DFT results

1H-AlCaSi
functional: PBEsol
N(E) within ~0.2 eV of E_F: 0.339 states/eV per atom
Fermi-surface average of v_F: 6.645 10⁵ m/s